{"formula": "GaLaSe2", "sg": "Pm", "xc": "HSE", "calculated energy gap [eV]": 0.9}
{"formula": "FIK", "sg": "I4/mmm", "xc": "r²SCAN+rVV10", "calculated energy gap [eV]": 1.2}
{"formula": "RbHg2PaBr6", "sg": "P21/c", "xc": "r²SCAN+rVV10", "calculated energy gap [eV]": 1.2}
{"formula": "Br5Cs2ISi", "sg": "I4mm", "xc": "HSE", "calculated energy gap [eV]": 2.1}
{"formula": "Dy3S8Tl4Y", "sg": "R-3m", "xc": "r²SCAN+rVV10", "remark": "4f levels left out", "calculated energy gap [eV]": 1.7}
{"formula": "Li6OF4", "sg": "Cmcm", "xc": "HSE", "calculated energy gap [eV]": 6.3}
{"formula": "c-BP", "xc": "GW (G0W0@r²SCAN)", "calculated energy gap [eV]": 2.1, "measured": "band gap 2.0 eV (adamantine, 300 K)"}
{"formula": "As2BPd6", "sg": "P21/c", "xc": "r²SCAN", "calculated energy gap [eV]": 0.0}
{"formula": "Ca3GaPt3", "sg": "Cmcm", "xc": "r²SCAN", "calculated energy gap [eV]": 0.0}
{"formula": "MgNiPtSc", "sg": "F-43m", "xc": "r²SCAN", "calculated energy gap [eV]": 0.0}
{"formula": "La3Mg", "sg": "Pm-3m", "xc": "r²SCAN", "calculated energy gap [eV]": 0.0}
{"formula": "alpha-F2Kr", "xc": "HSE", "calculated energy gap [eV]": 4.9}
{"formula": "Ac2Cs3S6Sc", "sg": "C2/m", "xc": "r²SCAN+rVV10", "calculated energy gap [eV]": 2.6}
{"formula": "C5H5ClN2", "sg": "P21/c", "xc": "HSE", "calculated energy gap [eV]": 3.8}
{"formula": "O8PrS2Tl", "sg": "R-3", "xc": "r²SCAN", "remark": "4f levels left out", "calculated energy gap [eV]": 5.7}
{"formula": "AcBiO6Ra2", "sg": "R-3", "xc": "HSE", "calculated energy gap [eV]": 3.4}